AlN(10-10) with full NH2 coverage of the surface Al sites and full H coverage of the surface N sites (one per site), reaction N-H* + ZnEt2 → N-ZnEt* + C2H6 (first ligand exchange), 0.93 nm² cell; r2SCAN+rVV10; formed Zn-N bond length in the final state (FS) 1.98 angstrom